When Ir(100) with adsorbed cyclo-C(CH$_{2}$CH$_{3}$)(O)CHCCCH is calculated with optB88-vdW//rev-vdW-DF2 (remark: the same calculation in rev-vdW-DF2 missed its lab check), the formation energy (against CH4(g), H2O(g) and H2(g)) is 6.49 eV.